MACE-MPA-0 (machine-learned potential) run on HfTiSn2O8 (P3m1), +1.5% uniaxial strain along [0001], other dimensions held finished: elastic strain energy = 2.080 meV per atom, applied uniaxial stress (σ > 0 for tension) = 1.532 GPa
TPSS run on tetragonal ordered Ba0.5Sr0.5ZrO3 (P4/mmm, no. 123), +3% biaxial strain parallel to (001) finished: elastic strain energy = 26.47 meV per atom, mean in-plane normal stress in the tension-positive convention = 9.230 GPa
SevenNet-l3i5 (machine-learned potential) run on hexagonal LuGaO3 (P6_3/mmc, no. 194), applied [0001]–[11-20] shear of +2.25% finished: elastic strain energy = 2.020 meV per atom, shear stress τ = 2.372 GPa
r2SCAN run on 2H-SiC, +1.5% biaxial strain parallel to (0001) finished: elastic strain energy = 8.239 meV per atom, mean in-plane normal stress in the tension-positive convention = 8.847 GPa
PBEsol run on rhombohedral Zn3InScO6 (R3m, no. 160), ε_[11-20] = +3%, uniaxial finished: elastic strain energy = 4.245 meV per atom, applied uniaxial stress (σ > 0 for tension) = 3.708 GPa
PET-OMAD-S (machine-learned potential) run on Zn2STe (R3m), +0.8% biaxial strain in the (0001) plane finished: elastic strain energy = 1.014 meV per atom, mean in-plane normal stress in the tension-positive convention = 0.913 GPa
PBE run on rhombohedral ordered Mg0.5Hg0.5Se (R3m, no. 160), +1.6% biaxial strain parallel to (0001), zero out-of-plane strain finished: elastic strain energy = 4.647 meV per atom, mean in-plane normal stress in the tension-positive convention = 1.573 GPa
PBE run on Pb2Sn2S2TeSe (Pmm2), +2% biaxial strain in the (001) plane finished: elastic strain energy = 5.256 meV per atom, mean in-plane normal stress in the tension-positive convention = 1.423 GPa